DFT results

Compound, Symmetry, System, Functional, Remark, Calculated smallest direct gap [eV], measured
trigonal Ga4Se3Te, #156, -, DFT-LDA, -, 0.455, -
orthorhombic GaVS4 (gallium vanadium sulfide), #63, -, HSE, -, 1.421, -
cubic barium titanate, -, -, HSE03, -, 3.060, "band gap = 3.41 eV (thermal gap from high-temperature equilibrium conductivity (above 600 C), conductivity minimum vs PO2)"
W2MoSe6, -, sheet, HSE06@PBE, -, 2.157, -
trigonal GaInSSe, #156, +1.2% biaxial strain in the (0001) plane, r2SCAN+D4, -, 0.841, -
rhombohedral Al4Br7 (aluminum bromide), #166, -, r²SCAN, -, 2.817, -
orthorhombic AsK4Li2P, #38, -1.5% biaxial strain in the (001) plane, r²SCAN, -, 1.492, -
layered lithium cobalt oxide, -, -, DFT-LDA, -, 1.028, -
tetragonal BiCa4OP, #107, "+1% biaxial strain in the (100) plane, other dimensions held", HSE06@PBE, -, 2.034, -
trigonal InAl7N8 (indium aluminum nitride), #156, -, MS2, -, 1.484, -
Ge2SSe, -, 2D slab, HSE, -, 1.499, -
orthorhombic tungsten trioxide, #40, on the lattice of CrO3, r2SCAN+rVV10, -, 3.188, "unstrained WO3 (P21/c): smallest direct gap = 3.5 eV (direct optical gap, photoelectrochemical)"
BaMgZrTiO6, F-43m, -, HSE, -, 2.837, -
orthorhombic WMoO6 (tungsten molybdenum oxide), #74, "+3.6% uniaxial strain along [001], other dimensions held", GGA-PBE, doubtful: the gap is so narrow that the bands may be crossed or inverted, 0.127, -
stannite CdCu2SiTe4, -, -, rSCAN, -, 0.755, -
monoclinic GeHf3N8Sn4, #6, -, DFT-LDA, -, 1.624, -
monoclinic Mg3ZnF8 (magnesium zinc fluoride), #12, -, HSE, -, 8.284, -
hexagonal cadmium sulfide, -, -, DFT-LDA, -, 0.956, band gap = 2.5 eV (wurtzite)
rhombohedral Ge7Si3, #160, +3% uniaxial strain along [0001], GFN1-xTB (tight binding), doubtful: the gap is so narrow that the bands may be crossed or inverted, 0.406, -
ScPtSb, F-43m, on the lattice of ScNiSb, GW (G0W0@PBE), -, 1.902, -
rhombohedral RbBiO2 (rubidium bismuth oxide), #166, -, GGA-PBE, -, 1.663, -
PbS2Se2Sn3, -, "2D slab, -0.75% biaxial strain in its plane", PBE0@PBE, -, 2.289, -
vacancy-ordered double perovskite cesium hexachloroplumbate(IV), -, at 3 GPa, DFT-LDA, -, 0.734, -
Al3As2Sb, I-4m2, -, PBE0, -, 2.613, -